Task: estimate the rev-vdW-DF2//r2SCAN+rVV10 result for the removal of one surface atom as NiBr2(g) on surface formed by adsorbing 7.1 Br per nm² on clean NiSi(010) (Miller indices in the Pnma cell whose shortest axis is b) (simulation cell with a 1.13 nm² cross-section parallel to the surface) (remark: not checked against measurements; a rebuilt layer, which a real surface needn't reach; an upper bound; the starting surface has a lower form).
Answer: energy cost of removal at the easiest site found, with any ligands abstracted from the surface 4.22 eV

Q: What does LAK on r2SCAN geometries give for an O atom (bonded to 1 Ga and 2 Zn at 1.85 to 1.98 Å) in amorphous Ga-Zn oxide (Ga:Zn = 1:5) (defect-free, quenched sample 1) (remark: such values missed their lab check; a learned potential made the glass)?
A: The ¹⁷O quadrupolar coupling constant C_Q is 4.45 MHz.

Task: estimate the r2SCAN+rVV10 result for the removal of one surface atom as AlCl3(g) on restructured amorphous Al2O3 surface bearing OH groups following uptake of 5.4 HCl per nm² (simulation cell with a 1.11 nm² cross-section parallel to the surface) (remark: not checked against measurements; a rebuilt layer, which a real surface needn't reach; an upper bound; one patch of a glass that a learned potential made).
Answer: energy cost of removal at the easiest site found, with any ligands abstracted from the surface 3.09 eV

Task: estimate the PBEsol result for the Σ33 (441)[1-10] symmetric tilt grain boundary in CsCl-type IrAl (remark: not checked against measurements).
Answer: excess energy of the grain boundary per unit area 1.461 J/m²

Q: What does HISS give for Cl on O's site in amorphous InGaZnO4 of low density (5.24 g/cm³) (at an O site originally bonded to Ga at 1.81 Å, Ga at 1.86 Å, Zn at 2.00 Å, Fermi level at the conduction band minimum, against ½Cl2 and ½O2) (remark: a learned potential made the glass; not checked against measurements; one site in one model; the ion has left its site, so it's more like an interstitial near a neutral vacancy)?
A: The charged-state formation energy (q = -1) is 2.66 eV.

Task: estimate the LAK on r2SCAN geometries result for a Zn atom (bonded to 5 O; to 4 O without the defect; 3.99 Å from the defect) at interstitial H (charge -1; as H on metal; nearest metals Ga at 1.6 Å, Zn at 1.9 Å, Zn at 2.3 Å, In at 3.0 Å and Zn at 3.2 Å) in In-Ga-Zn oxide (amorphous, 1:1:2 metal atomic ratio) (remark: such values missed their lab check; a learned potential made the glass; usually not the lowest form at this charge; includes a lasting rearrangement of the glass).
Answer: ⁶⁷Zn quadrupole coupling constant (C_Q) -26.6 MHz

Task: estimate the PBEsol ΔSCF on r2SCAN+rVV10 geometries result for a C atom (bonded to 3 H and In; one of 2 alike) of intact adsorbed InMe3 on bare C54-TiSi2(001) (coverage 0.64 per nm²) (remark: not checked against measurements; the thin slab distorts; the surface is metastable, as it has a lower form; at best metastable, as a reacted form is lower).
Answer: C 1s binding energy shift with respect to C bound to 3 H and one In in gaseous trimethylindium after addition of the adsorbate-free substrate's work function -2.08 eV

Q: What does r2SCAN+rVV10 give for S on O's site near the interface of amorphous Al2O3 on monolayer MoS2 (layer: amorphous Al2O3, distance from interface 1: 1.0 Å, bonded atoms: 3 Al) (remark: one site in one model; shallow levels aren't counted; includes a wider rearrangement of the stack)?
A: The stable charge q (EF at the ML MoS2 VBM) is 2 e and the ground-state defect charge q with εF at the monolayer MoS2 conduction-band minimum is 0.00 e.

Q: What does LDA give for the noncentrosymmetric orthorhombic Pca2₁ polymorph of Hf0.5Zr0.5O2 (epitaxially strained to the (111) plane of the polar phase at -2% biaxial strain, in its own lowest-energy orientation, single Hf16Zr16O64 SQS) (remark: not checked against measurements)?
A: The relative energy with respect to the ferroelectric Pca2_1 film is -0.3 meV per formula unit.

Task: estimate the PBEsol result for S substituting for Co at the coincidence interface of B20 CoSi(001) with Ru(0001) (Γ = 1/0.96 atoms/nm², 5:15 interface supercell, twisted by 11.6°, Ru lattice strained 2.5% and -1.4%) (remark: the same calculation in r2SCAN missed its lab check; an idealized interface, with no sites tried inside the Ru; the interface was relaxed in a higher electronic state; the conductor would break within itself first).
Answer: Rice-Wang strengthening energy per solute atom (positive = strengthening, negative = embrittling), solute remaining on the CoSi surface -1.62 eV

Q: What does r2SCAN give for Hg on C's site in C (space group Fd-3m) (in its lowest form at each charge) (remark: the spin is unsure)?
A: The (+/0) thermodynamic transition level above the valence band edge is 1.31 eV, the pressure derivative of the (+1/0) level position above the valence-band maximum is 2 meV/GPa and the rate of change with pressure of EC − ET for the (+1/0) level is 3 meV/GPa.

Q: What does HSE06 on r2SCAN geometries give for an O atom (neighbours Ga at 1.82 Å (which has 4 O), Ga at 1.85 Å (3 O), Zn at 1.89 Å (4 O); 2.93 Å from the defect) at an O vacancy (charge +1; the missing O was bonded to 1 In and 2 Ga; nearest metals Ga at 1.7 Å, Ga at 2.2 Å, In at 2.5 Å, Ga at 3.1 Å and Ga at 3.4 Å) in In-Ga-Zn oxide (amorphous, 1:4:1 metal atomic ratio) (remark: not checked against measurements; a learned potential made the glass; this form is never the stable one in HSE06)?
A: The oxygen-17 isotropic hyperfine coupling (HFC) is -48.5 MHz, the smallest-magnitude ¹⁷O A-tensor principal component is -35.8 MHz, the principal ¹⁷O HFCC (middle in magnitude) is -36.5 MHz and the oxygen-17 principal hyperfine parameter A of largest magnitude is -73.1 MHz.

Q: What does PBEsol on HSE06 geometries give for Ga on N's site in wurtzite GaN (space group P63mc) (charge +3, spin 1/2, about Cs symmetry, nucleus: Ga with 2 N at 2.13 Å and 3 Ga at 2.38 to 2.39 Å, part of the defect and with the most spin) (remark: this charge is never the stable one)?
A: The spin-up minus spin-down electron count in the atom's Voronoi cell is 0.292 electrons.

Task: estimate the rev-vdW-DF2 result for the Ru(10-11) surface with adsorbed Ru(acac)3 (acac: acetylacetonate) (remark: this method missed its lab check; close to its periodic image, so may depend on the cell's size).
Answer: adsorbate binding energy (negative = attractive) -5.55 eV and formation energy relative to Ru(s), CH4(g), H2O(g) and H2(g) 11.52 eV

Q: What does binary-encounter-Bethe (BEB) theory on Hartree-Fock orbitals with an ωB97M-V threshold give for gaseous Cu(OMe) (name: methoxocopper) (remark: not checked against measurements; Hartree-Fock's electronic state may differ from DFT's)?
A: The peak electron-impact total ionization cross section (TICS) is 8.23 Å² and the electron energy at the ionization cross section maximum is 98 eV.

Q: What does HSE06 give for Ga,Sc-codoped polar orthorhombic (Pca2_1) Hf0.5Zr0.5O2 with Ga on 6.25% and Sc on 6.25% of the cation sites and compensating vacancies on 3.12% of the O sites (relaxed lattice parameters and positions (zero stress), one Hf14Zr14Ga2Sc2O62 SQS, no configurational averaging) (remark: not checked against measurements; the polar phase is strongly distorted; a more distorted form of the stress-free polar phase is lower)?
A: The mean optical dielectric constant is 4.43.

Q: What does optB88-vdW//rev-vdW-DF2 give for the reaction 5 TaN(s) + (CH3)3CNH2(g) → Ta5N6(s) + 5/4 C(s) + 11/4 CH4(g) (remark: not checked against measurements)?
A: The electronic energy of reaction is -1.55 eV, the reaction free energy at 200 °C with each gas at 1 bar is -2.92 eV, the reaction free energy at 300 °C with each gas at 1 bar is -3.15 eV and the reaction free energy at 400 °C with each gas at 1 bar is -3.38 eV.

Task: estimate the r2SCAN result for interstitial Ni in Ni3Si (space group Pm-3m) (remark: this method missed its lab check on diffusion in compounds; uses lower magnetic states in which it wasn't relaxed).
Answer: diffusion energy barrier 0.22 eV and Q (formation plus migration), stoichiometric crystal at 300 °C 3.82 eV

Q: What does ωB97X-D3(BJ) give for gas-phase silyl group transfer between SiH3N(CH3)2 and SiH2Cl2 producing CH3N(CH3)SiH2SiHCl2 and H2?
A: The Si-Si distance (new bond in the first product) is 2.33 Å, the Si-Si Mayer bond order (new bond in the first product) is 0.90, the Hirshfeld partial charge on Si at the reaction center of the first product is 0.27 e, the second-product H–H separation for the newly formed bond is 0.76 angstrom and the Mayer bond order (MBO) of the H–H bond formed in the second product is 1.00.

Q: What does optB88-vdW//r2SCAN+rVV10 give for the reaction benzotriazole → C6H5N3* (with its ring open) on clean (100) surface of TiN (cell footprint 1.16 nm²) (remark: r2SCAN+rVV10 missed its lab check on barriers)?
A: The Ea from the adsorbed state is 0.21 eV and the saddle-point energy relative to the isolated reactants is -1.32 eV.

Q: What does r2SCAN give for an O atom (bonded to 2 In and 1 Ga; 3.27 Å from the defect) at an O vacancy (charge +2; the missing O was bonded to 3 In and 1 Zn; nearest metals Zn at 1.9 Å, In at 1.9 Å, In at 2.6 Å, In at 2.9 Å and In at 3.0 Å) in In-Ga-Zn oxide (amorphous, 3:1:2 metal atomic ratio) (remark: not checked against measurements; a learned potential made the glass; without the cell's charged background, about 0.2 eV higher per unit of positive charge; with the core hole its sign may differ)?
A: The O 1s binding energy shift without final-state effects, relative to the O average in the defect-free film is 0.07 eV and the change in the atom's initial-state O 1s binding energy on introducing the defect is -0.23 eV.

Task: estimate the r2SCAN ΔSCF on r2SCAN+rVV10 geometries result for a surface Si atom (bonded to O and 3 Si; 1.7 Å below the surface's top heavy atom; one of 9 alike) of OH-terminated Si(111) (one OH per surface Si atom) (remark: an idealized termination).
Answer: Si 2p3/2 ionization potential (IP, relative to vacuum, aligned to one experimental line) 104.40 eV, Si 2p3/2 chemical shift referenced to the substrate's own Si 2p3/2 line 0.78 eV, Si 2p3/2 initial-state shift vs. the substrate line 0.39 eV and final-state (screening) contribution to the Si 2p3/2 binding energy shift from the substrate line 0.39 eV

Task: estimate the HSE06 result for a Na_i center in beta-Ga2O3 (remark: a lower state may be missing; this method missed its lab check).
Answer: highest thermodynamically stable charge state 1 e and lower limit of the stable charge states 0.00 e

Task: estimate the ωB97M-V/SMD//B3LYP-D4 result for the aqueous Ga(OH)2(H2O)-PH2 + HF reaction (Ga–P cleavage, GaP cluster model) (3 added explicit waters, c(etchant) = 1 mol/L, via initial addition of the new group to the metal) (remark: this method missed its lab check; includes the metal's uptake of water; the metal may hold too few waters).
Answer: Gibbs free energy of association of the separated reactants into the reactant complex at 25 °C -11.1 kJ/mol, Gibbs energy of the first transition state relative to the separated reactants (Ga-F forms, Ga-O breaks and 3 H transfers, 25 °C) 21.9 kJ/mol, relative Gibbs energy of intermediate 1 (bond intact, new group other than H2O on the metal center, 25 °C, separated reactants = 0) -31.8 kJ/mol, G_rel of the 2nd TS (H transfer, 25 °C, reference: reactants at infinite separation) 43.9 kJ/mol, Gibbs free energy change at 25 °C from the separated reactants to the second intermediate, with the bond intact and a new non-water ligand on the metal center -14.0 kJ/mol and G_rel of the product complex (25 °C, reference: infinitely separated reactants) -30.6 kJ/mol